Computed values

compound  space group  case  theory  remark  substitution energy [eV]
orthorhombic TaNi5  Cmmm  Hf substitutional on Ta, site fraction 1/6  r2SCAN  doubtful: two programs disagree under PBEsol  -0.32
monoclinic NaCoNi2O6  C2/m  F substitutional on O (site 1 of 2), site fraction 1/30  r2SCAN  -  -0.97